Computed values

| formula | symmetry | method | distance to the next valence band of its spin [eV] |
|---|---|---|---|
| C$_{5}$H$_{5}$Cl$_{2}$CuNO | P2$_{1}$/c, No. 14 | r2SCAN+rVV10 | 0.00 |
| NiRb$_{3}$O$_{3}$ | Cmcm, No. 63 | r2SCAN+U | 0.00 |